| compound | symmetry | case | functional | remark | Fermi-contact hyperfine coupling a for silicon-29 [MHz] | axial spin-dipolar term b of the ²⁹Si A-tensor (A∥ = a_iso + 2b) [MHz] |
|---|---|---|---|---|---|---|
| diamond cubic silicon | - | oxygen-indium pair (O_i–In_Si), charge 0, spin 1/2, about Cs symmetry, nucleus: Si with 1 O at 1.62 Å, 2 Si at 2.30 Å and 1 In at 2.65 Å, with the most spin | hybrid DFT (HSE06) | the isotropic part lacks core polarization | -115 | -37.5 |
| Si2N2O | Cmc21 | O on N's site next to a vacancy of N, charge +1, spin 1/2, about C1 symmetry, nucleus: Si with 1 O at 1.62 Å and 2 N at 1.71 to 1.73 Å, 3.31 Å from the atom with the most spin | PBEsol on HSE06 geometries | this charge is never the stable one; the isotropic part lacks core polarization | -234 | -16.9 |
| 4H-silicon carbide | - | interstitial tungsten atom (W_i), 4H polytype, charge +1, spin 1/2, about C3v symmetry, nucleus: Si with 4 C at 1.77 to 2.05 Å and 1 W at 2.21 Å, 2.21 Å from the atom with the most spin, mean of 3 alike | PBEsol on HSE06 geometries | the isotropic part lacks core polarization | 7.42 | -1.93 |
| α-quartz silicon dioxide | - | platinum atom occupying a silicon lattice site (Pt_Si), charge +1, spin 1/2, about C2 symmetry, nucleus: Si with 4 O at 1.59 to 1.68 Å, 3.15 Å from the atom with the most spin, mean of 2 alike | DD-PBE0 on HSE06 geometries | the ground state is unsure; the isotropic part lacks core polarization | 11.2 | -0.26 |